{"formula": "Hf₀.₅Zr₀.₅O₂ (polar orthorhombic Pca2₁) doped with Ba on 3.12% of the cation sublattice and charge-balanced by vacancies on 1.56% of O sites", "case": "(111) film at -3% biaxial strain, one quasi-random Zr16Hf15BaO63 cell, lowest unconstrained path found for polarization reversal in 32 formula units", "xc": "r2SCAN+rVV10", "V_TS per cation [Å³]": 32.69, "calculated VBM–CBM gap (at the transition state) [eV]": 4.30}
{"formula": "planar-constrained hexagonal h-AlN with 8.33% of the cations replaced by Ca and 8.33% by Hf", "case": "clamped to the wurtzite phase's (0001) plane at -3% biaxial strain, one quasi-random Al40Ca4Hf4N48 cell", "xc": "r2SCAN+rVV10", "volume per cation [Å³]": 20.66, "c/a ratio": 1.591, "mean in-plane stress (tensile positive) [GPa]": -39.4}